Calculations on hexagonal TaVGe (P-62m) with PBEsol yield a V/N of 15.0 A^3/atom.
Calculations on RuCd6 (Fm-3m) with r2SCAN yield a V/N of 20.6 A^3/atom.